Computed values

According to hybrid DFT (HSE06), BaTiN2 (space group P4/nmm) has a calculated minimum direct band gap of 2.02 eV, a density ρ of 5.60 g/cm^3 and a decomposition energy ΔE_d (compound minus competing phases) of -141 meV per atom.

According to hybrid DFT (HSE06), BaCeN2 (space group P6_3/mmc, no. 194) has a calculated minimum direct band gap of 1.71 eV.